HSE gives the Sr-F pair (Sr_Hf–F_O) in orthorhombic HfO₂ (hafnium(IV) oxide) [Pca2₁] (remark: the host may rearrange around F_O–Sr_Hf(+1)) a metastable donor level (+/0) above Ev of 1.25 eV and a metastable donor level (+/0) below Ec of 4.84 eV.